Calculated properties

N12 gives V4GeSiN2 (P-6m2, No. 187) an E_form of -0.85 eV per atom.
PBEsol+SOC gives Pb2Sn2Se2TeS (Pmm2, No. 25) (remark: doubtful: it includes the strain energy of another functional's geometry) an E_form of -0.39 eV per atom.
WC gives RbAgSc2S4 (P-6m2, No. 187) an E_form of -1.50 eV per atom.
GGA-PBEsol gives LiAg2BiCl6 (R3, No. 146) an E_form of -0.95 eV per atom.
PET-MAD-S 1.6 (machine-learned potential) gives FrKF2 (R-3m, No. 166) an E_form of -2.77 eV per atom.
GGA-PBEsol gives PdInSn (P6_3mc, No. 186) an E_form of -0.33 eV per atom.
r2SCAN-L gives IrAg3 (Pm-3m, No. 221) an E_form of 0.37 eV per atom.
HSE predicts that NaSnH (P2_1/m, No. 11) has an E_form of -0.11 eV per atom.